| formula | space group | case | functional | remark | result |
|---|---|---|---|---|---|
| amorphous ternary oxide containing indium and gallium in a mole ratio of 3 to 1 | - | Ga atom (bonded to 4 O; to 6 O without the defect; 2.54 Å from the defect) at an O vacancy (charge 0; the missing O was bonded to 3 In and 1 Ga; nearest metals In at 1.5 Å, In at 2.4 Å, Ga at 2.5 Å, In at 2.6 Å and In at 2.8 Å) | DFT (r2SCAN) | such values missed their lab check; a learned potential made the glass; it may ionize in a larger cell; includes a lasting rearrangement of the glass | ⁷¹Ga C_Q 27.1 MHz; asymmetry parameter of the nuclear quadrupole interaction 0.26 |
| gaseous V(O)Me2 | - | name: dimethyloxovanadium | binary-encounter-Bethe (BEB) theory on G0W0 levels//ωB97X-D3(BJ) | not checked against measurements | maximum total electron ionization cross section σ_max 12.2 Å²; position of the maximum in the electron ionisation cross-section 78 eV |
| ruthenium monosilicide | Pm-3m | random substitution of ruthenium by fluorine, 6.1 per 100 lattice sites, or 12% of the Ru sites, atoms at rest, averaged over directions | r2SCAN + Kubo-Greenwood on PBEsol geometries | many defects may have changed form on relaxing | residual electrical resistivity 82.5 μΩ cm; ρ_res/c (c = defect concentration) 13 μΩ cm per % of sites |
| the reaction Ru(CH2CHCHCH2)(PhEt)* → Ru(CH2CHCHCH)(PhEt)* + H* on Ru(10-15) precovered with 5.9 CO per nm² | - | 1.69 nm² cell, PhEt: ethylbenzene | harmonic transition-state theory on RPBE//rev-vdW-DF2 | an adsorbed state may be short-lived; may be too fast, as any rise to the separated fragments isn't counted | log10 kf(200 °C) in s⁻¹ 6.4; log10 kf(300 °C) in s⁻¹ 7.4; log10 kf(400 °C) in s⁻¹ 8.2 |
| 3C-SiC (F-43m) with O on 3.12% of the C sites (1.5×10²¹ cm⁻³) | - | periodic array of neutral dopants, at the undoped r2SCAN lattice, site symmetry 3m, no spin-orbit coupling | HSE06 on r2SCAN geometries | not checked against measurements | calculated undoped host band gap 2.223 eV |
| amorphous ternary oxide containing gallium and zinc in a mole ratio of 1 to 5 | - | O atom (bonded to 4 Zn; 2.97 Å from the defect) at interstitial H (charge -1; as a hydroxyl; nearest metals Zn at 2.4 Å, Ga at 2.4 Å, Zn at 2.5 Å, Zn at 2.7 Å and Zn at 2.7 Å) | LAK on r2SCAN geometries | such values missed their lab check; a learned potential made the glass; metals trap two of the electrons, and in HSE06 such forms are almost never as stable as charge +1; includes a lasting rearrangement of the glass | ¹⁷O quadrupolar coupling constant C_Q 2.98 MHz |
| fluorinated (001) surface of monoclinic HfO2 with a bridging F coverage of 7.6 nm⁻² | - | C atom (bonded to 2 O and C) of intact adsorbed acetic acid, coverage 0.95 per nm² | PBEsol ΔSCF on r2SCAN+rVV10 geometries | its lab check passed, but had no case like this; one of several forms of this termination; the surface is metastable, as it has a lower form; less sure, as electrons probably drifted into a level that the hole pulls down | C 1s core-level binding energy (CLBE, from the surface's pre-adsorption vacuum level, aligned to one measured peak) 295.07 eV |
| titanium nitride | Fm-3m | under a constant hydrostatic pressure of 8 GPa, in tension along [111], other stresses relaxed, stress and strain counted from the hydrostatic state | DFT (r2SCAN) | past the first instability in r2SCAN | strain enthalpy at 17.5% tensile strain 371.8 meV per atom |
| ZrSiO4 | I41/amd | Al on Si's site next to interstitial H, charge -1, spin 1/2, about C1 symmetry, nucleus: O with 1 Si at 1.61 Å and 2 Zr at 2.21 to 2.22 Å, 2.22 Å from the atom with the most spin | PBEsol on HSE06 geometries | this charge is never the stable one | isotropic part of the ¹⁷O hyperfine tensor 5.39 MHz; electron–nuclear dipolar coupling constant T for ¹⁷O (A∥ = A_iso + 2T) -0.41 MHz; Voronoi atomic spin population ρ 0.021 electrons |
| HZO | Cmmm | W-for-Hf substitution | DFT (r2SCAN) | - | Bader charge on W for defect charge state q = -3 1.70 e |
| Si(110) covered with hydrogen except at the reacting site | - | band of the Si-H stretch of SiH bonded to Ge and two Si (one mode per cell) at the reacting site after the step SiH2Cl2(g) → SiH2Cl* + Cl* (at two bonded surface atoms (bare Si and bare Ge)), 1.3 nm² cell | r2SCAN+rVV10 | the product may have lower forms | average length of the bonds undergoing the stretching vibration 1.494 Å; Cartesian harmonic force constant k coupling the two atoms along their bond 15.9 eV/Å² |
| rupture of the Si–N bond of Si(NHSiH3)(OH)2-NHSiH3 (a molecular model of silicon nitride) by the OH⁻ anion together with the N(CH3)4⁺ cation in water | - | 3 further explicit waters, etchant at 1 mol/L, its parts already together, associative path | LC-ωPBE-D3(BJ)/SMD//B3LYP-D4 | this method missed its lab check; in ωB97M-V/SMD it lies below a neighboring minimum, so is no barrier from that side | ΔG‡ for Si-N cleavage with H transfer via TS3 measured from the separated reactants at 25 °C 33.1 kJ/mol |
| dimerized (100) surface of Si0.5Ge0.5 with (2×1) periodicity and one chlorine atom adsorbed on each dimer atom | - | Si atom (in SiH3; bonded to 3 H, and to Cl of the surface) of reacted Si2H6 (split into ClH3Si (with Cl from the slab, with no bond to the surface) and SiH3 (on Ge)), coverage 0.82 per nm² | PBEsol ΔSCF on r2SCAN+rVV10 geometries | not checked against measurements; one random arrangement of the alloy; other products may be lower | Si 2p3/2 core-level shift with respect to Si bound to 3 H and another Si in gaseous Si2H6 0.13 eV |
| (0001)-oriented wurtzite Al0.67Sc0.33N between shorted (110)-oriented molybdenum electrodes | - | 8 cation planes thick, ordered alloy with zigzag chains of the rarer cation, bcc Mo strained to fit the film, abrupt single-domain model, with Ru in place of the metal of the electrode's first plane at its top interface, polarized away from the top interface | LDA on r2SCAN+rVV10 geometries | not checked against measurements; an electrode reconstructed | internal electric field along the film normal (positive along the polarization) -1.2 MV/cm |
| α-quartz silica | - | interstitial Li paired with a C-for-Si substitution, charge 0, spin 1/2, about C1 symmetry, nucleus: Si with 4 O at 1.61 to 1.64 Å, 2.66 Å from the atom with the most spin | r2SCAN on HSE06 geometries | - | Voronoi atomic spin population ρ 0.005 electrons |
| Mo(110)-(2×1) with 0.5 ML of O in threefold hollow sites | - | N atom (in C3H8N; bonded to 2 C, and to 2 Mo of the surface) of reacted Hf(NEtMe)4 (split into C9H24HfN3 (on Mo and O) and C3H8N (on Mo)), coverage 0.55 per nm² | RPBE ΔSCF on r2SCAN+rVV10 geometries | its lab check passed, but had no case like this; other products may be lower | binding energy of the N 1s photoemission line (zero at the Fermi level, calibrated using one measured line) 398.16 eV |
| amorphous Ga-Zn oxide (Ga:Zn = 5:1) | - | O atom (neighbours Ga at 1.82 Å (which has 4 O), Zn at 1.95 Å (4 O), Zn at 2.01 Å (4 O)), defect-free, quenched sample 1, 1 eV broadening, energy scale calibrated to ZnO's measured peak | r2SCAN with a full core hole | such values missed their lab check; a learned potential made the glass | rising-edge energy at 0.25 Mb in the O K-edge absorption spectrum 531.79 eV; absorption-weighted mean photon energy ⟨E⟩ at the O K edge from 528 to 548 eV 538.71 eV; energy position of peak 1 of 3 in the O K-edge X-ray absorption near-edge structure 533.2 eV; energy of the 2nd of 3 peaks in the O K-edge XANES 539.4 eV; energy of the 3rd of 3 peaks in the O K-edge XAS spectrum 545.7 eV |
| solid Ce(C13H32N3Si2)(hmds)2 (C13H32N3Si2 has SMILES CC(C)N=C([N-]C(C)C)N([Si](C)(C)C)[Si](C)(C)C) | - | molecular crystal, space group P21/c, 4 formula units per primitive cell | rev-vdW-DF2 | - | density 1.240 g/cc; lattice parameter along the unique axis 17.746 Å |
| [Co(C3H4N2)(OH)(H2O)4]2+ (solvent: water) | - | octahedral, singlet, ligand bound by 1 ring N, protonated at ring N; ligand, in any protonation state: imidazole | ωB97M-V/SMD//B3LYP-D4 with no outer waters | - | IAO charge on Co 1.45 e; intrinsic atomic orbital charge on the imidazole ligand 0.33 e; OH ligand charge (IAO) -0.54 e; ⟨q_IAO⟩ of the H₂O ligands 0.19 e; IAO partial charge of the most positively charged hydrogen atom 0.450 e |
| clean Ta(110) | - | surface Ta atom (bonded to H and 10 Ta, and to C of the adsorbate; 0.1 Å above the adsorbate-free surface's top heavy atom; one of 3 alike) beside reacted MgCp2 (split into C10H8Mg (on Ta) and 2 × H (on Ta)), coverage 0.81 per nm² | r2SCAN ΔSCF on r2SCAN+rVV10 geometries | its lab check passed, but had no case like this; other products may be lower | binding energy of the Ta 4f7/2 photoemission line (zero at the Fermi level, calibrated using one measured line) 22.06 eV; Ta 4f7/2 chemical shift referenced to the substrate's own Ta 4f7/2 line 0.49 eV; initial-state component of the Ta 4f7/2 binding energy shift with respect to the substrate line 0.54 eV; ΔBE_final(Ta 4f7/2) vs. substrate peak -0.05 eV |
| cubic Sc2O3 | Ia-3 | interstitial Au | hybrid DFT (HSE06) | - | d_min(Au–O), q = +5 1.98 Å; d_min(Au–O), q = +4 1.99 Å; d_min(Au–O), q = +3 1.99 Å; d_min(Au–O), q = +2 2.01 Å; d_min(Au–O), q = +1 1.99 Å; d_min(Au–O), q = -1 2.27 Å |
| AlN(0001) with 3/4 ML of F (1 ML = one per top-layer Al atom) | - | surface Al atom (bonded to 3 N and F; 1.8 Å below the adsorbate-free surface's top heavy atom) beside intact adsorbed AlMe2Cl, coverage 1.00 per nm² | HSE06 ΔSCF on r2SCAN+rVV10 geometries | its lab check passed, but had no case like this; the slab has an unscreened polarization field; the slab's own field lowers the top's lines by roughly 0.55 eV against the substrate's; at best metastable, as a reacted form is lower; a bond of the surface opens | Al 2p3/2 chemical shift referenced to the substrate's own Al 2p3/2 line 0.91 eV |
| a bilayer of MoSSe (Se-Mo-S from the bottom) on MoSSe (S-Mo-Se from the bottom) sliding from AbA BcB to AbA CaC stacking | - | at -2% biaxial strain, sites lettered from the bottom, anions in capitals | DFT-LDA | not checked against measurements | FK-model line energy of a shear stacking boundary 1.023 eV/nm; tensile domain-wall energy per unit length in the FK model 1.625 eV/nm; tensile domain wall width (Frenkel-Kontorova model) 6.60 nm |
| the reaction Si(CH3)(CHCH2)* → SiCHCH2* + CH3* on Al/Cu-terminated η2-CuAl(001) (axes b < c < a) | - | - | harmonic transition-state theory on rev-vdW-DF2 | this method missed its lab check on barriers | log10 kf(200 °C) in s⁻¹ 2.5; log10 kf(300 °C) in s⁻¹ 4.3; log10 kf(400 °C) in s⁻¹ 5.6; log10 kb (s⁻¹ per site, unit coverages) at 300 °C 5.7 |